First-principles data

| formula | space group | case | theory | remark | result |
|---|---|---|---|---|---|
| Mg3Pd3Ga2 | Cmcm | (001) surface, 6.5 Å film | r2SCAN meta-GGA | doubtful | electronic density of states near the Fermi level (within about 0.2 eV) 0.283 states/eV per atom |
| hexagonal Al5 Si1 | P-62m | (10-10) surface plane, 16.9 Å slab | HSE06 hybrid DFT | - | electronic density of states near the Fermi level (within about 0.2 eV) 0.366 states/eV per atom |
| Mn2CoZn | P4mm | (110) surface, 6.0 Å film | r2SCAN meta-GGA | - | electronic density of states near the Fermi level (within about 0.2 eV) 0.785 states/eV per atom; spin polarization near E_F -20.63 %; largest atomic spin magnetic moment 3.800 μB |
| rhombohedral Pt3 Rh1 | R-3m | - | r2SCAN+SOC | - | electronic density of states near the Fermi level (within about 0.2 eV) 1.643 states/eV per atom; ⟨v_F⟩ 3.427 10⁵ m/s |
| monoclinic Ir1 Se4 Sn1 | C2/m | atomically thin sheet, thickness of 4 layers | rVV10 | - | electronic density of states near the Fermi level (within about 0.2 eV) 0.646 states/eV per atom |
| Pd2 Si1 Yb1 | - | slab cut parallel to the (010) plane, approximately 10 Å thick, with Au on the outermost Pd sites | GGA-PBEsol | doubtful: the average over energy may be far from the value at the Fermi level itself, and can even change the other way | electronic density of states near the Fermi level (within about 0.2 eV) 2.667 states/eV per atom |
| rhombohedral Pt3 Ti2 Zn2 | R-3m | (10-11) surface plane, 11.2 Å slab | optB88-vdW | - | electronic density of states near the Fermi level (within about 0.2 eV) 0.585 states/eV per atom |
| Zr2Co3Al | P63/mmc | (10-10) surface, 13.1 Å film | HSE03 | - | electronic density of states near the Fermi level (within about 0.2 eV) 0.688 states/eV per atom |
| NaPoSe2 | I41/amd | (101) surface, 10.7 Å film | TM | - | electronic density of states near the Fermi level (within about 0.2 eV) 0.171 states/eV per atom |
| tetragonal Sc1 Y2 Zn1 | P4mm | (1 1 0) surface plane, 4.8 Å slab | r2SCAN meta-GGA | - | electronic density of states near the Fermi level (within about 0.2 eV) 1.113 states/eV per atom |
| α-Ti | - | (10-11) surface plane, 6.6 Å slab | GGA-PBEsol | - | electronic density of states near the Fermi level (within about 0.2 eV) 2.114 states/eV per atom |
| TaAl | I41/amd | (110) surface, 11.1 Å film | HSE06 hybrid DFT | - | electronic density of states near the Fermi level (within about 0.2 eV) 0.468 states/eV per atom |
| tetragonal Sb1 Y2 | P4/nmm | (1 0 1) surface plane, 11.7 Å slab | GAM | - | electronic density of states near the Fermi level (within about 0.2 eV) 1.251 states/eV per atom |
| Mg4In4Sn | I4/mmm | (001) surface, 6.6 Å film | r2SCAN+SOC | doubtful | electronic density of states near the Fermi level (within about 0.2 eV) 0.487 states/eV per atom |
| orthorhombic Ge6 Ni1 Y2 | Amm2 | (0 1 0) surface plane, 4.0 Å slab | HSE06 hybrid DFT | - | electronic density of states near the Fermi level (within about 0.2 eV) 0.411 states/eV per atom |
| orthorhombic As3 Fe2 Ti4 | Amm2 | - | SOGGA | - | electronic density of states near the Fermi level (within about 0.2 eV) 0.816 states/eV per atom; spin polarization near E_F -17.56 %; largest atomic spin magnetic moment 1.471 μB |
| trigonal C4 Mo1 Si1 W2 | P3m1 | - | r2SCAN meta-GGA | - | electronic density of states near the Fermi level (within about 0.2 eV) 0.456 states/eV per atom |
| hexagonal Al1 Ni1 Sc1 | P-62m | (10-10) surface plane, 11.8 Å slab | r2SCAN meta-GGA | doubtful | electronic density of states near the Fermi level (within about 0.2 eV) 0.788 states/eV per atom |
| Y2RhPd | Fm-3m | (110) surface, 9.7 Å film | r2SCAN+SOC | - | electronic density of states near the Fermi level (within about 0.2 eV) 0.553 states/eV per atom |
| Ru1 V2 | - | slab cut parallel to the (0001) plane, parent-cubic {111} orientation, with a thickness of about 13 Å | r2SCAN meta-GGA | - | electronic density of states near the Fermi level (within about 0.2 eV) 0.848 states/eV per atom |
| tetragonal Ag1 Ba1 Ga1 Mg2 | I4mm | (1 0 0) surface plane, 7.0 Å slab | HSE06 hybrid DFT | doubtful | electronic density of states near the Fermi level (within about 0.2 eV) 0.657 states/eV per atom |
| SrNiSi2 | R-3m | - | DFT-LDA | - | electronic density of states near the Fermi level (within about 0.2 eV) 0.321 states/eV per atom; ⟨v_F⟩ 6.302 10⁵ m/s |
| tetragonal Ir1 La1 O1 Sb1 | P4/nmm | (1 0 0) surface plane, 12.6 Å slab | DFT-LDA | - | electronic density of states near the Fermi level (within about 0.2 eV) 0.295 states/eV per atom |
| hexagonal C2 Ga1 Sb1 Sc4 | P-6m2 | (11-20) surface plane, 8.3 Å slab | r2SCAN+SOC | - | electronic density of states near the Fermi level (within about 0.2 eV) 0.336 states/eV per atom |